compound; symmetry; method; result
cubic Ni₂AgSn; F-43m; RPBE; minimum optical phonon frequency ω_min at the Γ point (imaginary modes negative) 137.5 cm⁻¹
tetragonal Sc₂GaAlN₄; P4mm; PET-MAD-S 1.6 (machine-learned potential); volume 10.1 Å^3/atom